| compound | space group | functional | volume per atom [Å^3/atom] |
|---|---|---|---|
| KNd(NH2)4 | C2/c | r²SCAN | 11.7 |
| La5Ga2Al | I4/mcm | r²SCAN | 30.5 |
| YMgAlGe2 | P3m1 | r²SCAN | 21.8 |
| CsGaSn2F8 | P-1 | r²SCAN | 18.3 |